Computed values

According to CCSD(T)//ωB97X-D3(BJ), gaseous Htriaz (name: 1,3-diisopropyltriazene) has an IP_vert of 8.69 eV.

According to PBE0-D3(BJ)//ωB97X-D3(BJ), gaseous Cr(CO)4(N2) (name: tetracarbonyl(dinitrogen)chromium) has an IP_vert of 8.00 eV.

According to ωB97M-V//ωB97X-D3(BJ), gaseous La(NH2)(OiPr)2 (name: amidodiisopropoxolanthanum) (remark: not checked against measurements) has an IP_vert of 8.36 eV, a first adiabatic ionization energy of 7.43 eV, an EA_vert of 0.20 eV, an electron affinity E(optimized neutral) − E(optimized anion) of 0.31 eV and a vertical electron detachment energy of the anion of 0.43 eV.

At the CCSD(T)//ωB97X-D3(BJ) level, gaseous ZnMe(SiMe3) (name: methyl(trimethylsilyl)zinc) (remark: not checked against measurements) shows an IP_vert of 8.32 eV and a first adiabatic ionization energy of 7.78 eV.

According to CCSD(T)//ωB97X-D3(BJ), gaseous SbH(iPr)2 (name: hydridodiisopropylantimony) (remark: not checked against measurements) has an IP_vert of 8.28 eV and a first adiabatic ionization energy of 7.83 eV.

According to ωB97M-V//ωB97X-D3(BJ), gaseous Ni(OH)(iPr-amd) (name: (N,N'-diisopropylacetamidinato)(hydroxo)nickel) (remark: not checked against measurements) has an IP_vert of 7.57 eV, an electron affinity E(optimized neutral) − E(optimized anion) of 0.96 eV and a vertical electron detachment energy of the anion of 1.25 eV.

At the ωB97M-V//ωB97X-D3(BJ) level, gaseous SiMe3(hfac) (name: (hexafluoroacetylacetonato)trimethylsilane) (remark: not checked against measurements) shows an IP_vert of 10.11 eV, an adiabatic IP (cation fragments into a weakly bound complex) of 8.50 eV, an EA_vert of 0.93 eV, an electron affinity E(optimized neutral) − E(optimized anion) of 1.59 eV and a vertical electron detachment energy of the anion of 2.11 eV.

At the B2GP-PLYP-D3(BJ)//ωB97X-D3(BJ) level, gaseous Te(NEt2)(OH) (name: (diethylamido)(hydroxo)tellurium) (remark: not checked against measurements) shows an IP_vert of 7.94 eV, an electron affinity E(optimized neutral) − E(optimized anion) of 0.64 eV and a vertical electron detachment energy of the anion of 1.96 eV.

At the r2SCAN-D4//ωB97X-D3(BJ) level, gaseous VHEt3 (name: triethylhydridovanadium) (remark: not checked against measurements) shows an IP_vert of 6.96 eV, an IP_ad (cation rearranges during geometry optimization) of 5.74 eV, an EA_vert of 0.82 eV, an electron affinity E(optimized neutral) − E(optimized anion) of 1.38 eV and a vertical electron detachment energy of the anion of 1.70 eV.

At the r2SCAN-D4//ωB97X-D3(BJ) level, gaseous Cr(C2H4)(CO)4 (name: tetracarbonyl(ethylene)chromium) (remark: not checked against measurements; this method's vertical and adiabatic electronic energies are in an impossible order, so at least one is poor) shows an IP_vert of 8.03 eV.

At the CCSD(T)//ωB97X-D3(BJ) level, gaseous SnMe3(OMe) (name: methoxotrimethyltin) (remark: not checked against measurements) shows an IP_vert of 9.29 eV and a first adiabatic ionization energy of 8.75 eV.

According to B2GP-PLYP-D3(BJ)//ωB97X-D3(BJ), gaseous Hf(OMe)4(NMe3) (name: tetramethoxo(trimethylamine)hafnium) (remark: not checked against measurements) has an IP_vert of 9.07 eV and an adiabatic IP (cation fragments into a weakly bound complex) of 7.76 eV.

At the CCSD(T)//ωB97X-D3(BJ) level, gaseous Ir(CO)(PMe3) (name: carbonyl(trimethylphosphine)iridium) (remark: not checked against measurements) shows an IP_vert of 7.37 eV and a vertical electron detachment energy of the anion of 1.91 eV.

At the ωB97M-V//ωB97X-D3(BJ) level, gaseous CoFCl(tmeda) (name: chlorofluoro(tetramethylethylenediamine)cobalt) (remark: not checked against measurements) shows an IP_vert of 8.03 eV, a first adiabatic ionization energy of 7.70 eV, an adiabatic EA with the anion optimized to a complex of weakly interacting fragments of 0.31 eV and a vertical detachment energy of the anion (weakly bound fragments) of 2.59 eV.